DFT results

Crystal	Symmetry	System	Method	Result
monoclinic Cd₂HgS₂Te	Cm, monoclinic	-	WC	formation energy -0.46 eV per atom
orthorhombic Ca₂Pt₂Zn	Immm, orthorhombic	-	HSE06	volume 21.2 Å³ per atom
trigonal InBP₂	P3m1, trigonal	ε_biax = +1.5% in the (0001) plane, all other strains zero	PET-OMat-S (machine-learned potential)	energy relative to the unstrained cell 3.863 meV/atom; mean in-plane stress, positive in tension 2.186 GPa
WCoNi2	I4/mmm	-	LDA	mean Fermi velocity 2.746 10⁵ m/s